crystal	symmetry	system	functional	result	measured
TaW2C3	P-62m	-	r²SCAN	magnetization M 0.0 Bohr magnetons per atom	-
Hf$_{3}$C$_{2}$N(10-12)	P-3m1	-	RPBE	hydrogen adsorption energy calculated with the RPBE functional 0.03 eV; OH adsorption energy using the revised PBE functional of Hammer, Hansen and Nørskov -0.96 eV; RPBE adsorption energy of H relative to that of OH 0.99 eV	-
RaIn$_{2}$Te$_{4}$	Cccm	-	r2SCAN+rVV10	magnetization M 0.0 Bohr magnetons per atom	-
rhombohedral Y$_{2}$Co$_{17}$	-	-	r²SCAN	magnetization M 1.5 Bohr magnetons per atom	saturation moment per atom = 1.42 μB (Th2Zn17 type)
GeO$_{2}$	Fddd	-	HSE06	computed energy band gap 5.3 eV	GeO2 (rutile, P42/mnm): optical gap = 5.35 eV (direct-allowed transition)
Cs$_{12}$Br$_{13}$	P2/m	-	HSE06	computed energy band gap 3.1 eV	-
MnNi$_{2}$InN	P-3m1	-	r²SCAN	average volume per atom 12 Å3/atom	-
BiSc$_{3}$(BO$_{3}$)$_{4}$	C2/c	-	r²SCAN	energy of the self-trapped electron level below the conduction band edge 2.66 eV; self-trapping energy of the electron polaron 1.18 eV; small electron polaron binding energy on a metal or metalloid site 1.18 eV	-
SrCdPF	P4/nmm	(102) surface	r2SCAN+rVV10	valence band maximum below the vacuum level 3.7 eV	-
Ba2HfO4	I4/mmm	(001) surface	r²SCAN	valence band maximum below the vacuum level 3.8 eV	-
SrI$_{2}$	P-3m1	-	HSE06+D3	computed E$_{g}$^dir 4.95 eV; computed band gap with SOC 4.19 eV; crystallographic density D$_{x}$ 4.41 g/cm³; formation energy ΔE$_{cp}$ relative to the most competing phases 24 meV/atom	SrI2 (Pbca): density = 4549 kg/m³ (298 K)
ferberite (FeWO$_{4}$)	P2/c	u: Fe 1.7	r2SCAN+U with 1.7 eV on Fe	oxygen evolution overpotential η 1.06 V; reaction free energy of the OH* → O* step 2.29 eV; OH* binding free energy ΔG_OH 0.64 eV	-